First-principles data

Calculations on Si2GeO6 (C222) with r²SCAN+rVV10 (remark: doubtful: it includes the strain energy of another functional's geometry) yield an enthalpy of mixing ΔH_mix from the P6222 end members SiO2 and GeO2 of 4.328 meV per atom.